Ru-Rh-Zn compound RuRh<sub>2</sub>Zn [I-4m2] by LDA → calculated band gap 0.00 eV
Ra3SrO4 [Cmmm] by r²SCAN → volume per atom 21.9 Å³/atom
Cu3 Mg3 S4 Te2 [P3m1], at 1 GPa by rev-vdW-DF2 → mean density of states in a window of roughly ±0.4 eV centred on E<sub>F</sub> 0.579 states/eV per atom
S2 Te1 Zn3 [I-4m2] by PET-OMat-S (machine-learned potential) → volume per atom 23.1 Å³/atom
Ba-Rh-Sn compound BaRh<sub>2</sub>Sn [R-3m], +0.75% uniaxial strain along [0001] by HSE06 → mean density of states in a window of roughly ±0.2 eV centred on E<sub>F</sub> 0.395 states/eV per atom, average v<sub>F</sub> 5.997 10⁵ m/s, ΔE vs. the undeformed cell 0.425 meV atom⁻¹, tension-positive uniaxial stress 0.595 GPa
Al1 As2 In5 Sb4 [P3m1] by r²SCAN → formation energy per atom -0.27 eV/atom
LiYS2 [I-42d] by r²SCAN → m<sub>e</sub>* 0.82 m₀
indium aluminum phosphide (InAl<sub>2</sub>P<sub>3</sub>) [Imm2], at 3 GPa by r²SCAN → wavenumber of the lowest-lying optical phonon at the Brillouin zone centre (negative if imaginary) 92.99 1/cm, mean κ<sub>lat</sub> (T = 300 K) 35.76 W m-1 K-1, direction-averaged lattice contribution to the thermal conductivity at 300 K with every element isotopically pure 35.84 W m-1 K-1
magnesium gold fluoride (MgAuF<sub>4</sub>) [P2<sub>1</sub>/c] by LDA → wavenumber of the lowest-lying optical phonon at the Brillouin zone centre (negative if imaginary) -27.58 1/cm
Cu2 Mg1 S1 Se3 Sn1 [Cm] by HSE06 → m<sub>e</sub>* 0.15 m₀
Cl4 In1 Mo1 O1 [C2] by optPBE-vdW → total magnetic moment per atom 0.14 Bohr magnetons per atom
lead aluminum hafnium selenide (PbAl<sub>2</sub>HfSe<sub>6</sub>) [R-3] by r²SCAN → calculated band gap 1.60 eV